Computed values

Calculations on NASICON-type RbTi2(PO4)3 with DFT (LDA) yield a bulk elastic modulus of 129 GPa. Experiment gives it a bulk modulus of 104 GPa (R-3c, single crystal, high-pressure single-crystal XRD). With DFT (LDA), we obtain for tetradymite-type Sb2Te2Se in R-3m an E_f of -0.2 eV atom⁻¹.